First-principles data

| Formula | Theory | Remark | Electron injection barrier [eV] | Hole injection barrier [eV] |
|---|---|---|---|---|
| hafnium/cadmium sulfide (0001) interface | r2SCAN with HSE06 band edges | this method failed a lab check: a barrier's change between two contacts on one III–V crystal; this method failed a lab check: a barrier's change between two nitrides or other such compounds on Si or Ge | -0.33 | 2.50 |
| Ti2AlC on GaAs(110) | r2SCAN with HSE06 band edges | this method failed a lab check: a barrier's change between two contacts on one III–V crystal; this method failed a lab check: a barrier's change between two nitrides or other such compounds on Si or Ge | 0.39 | 0.84 |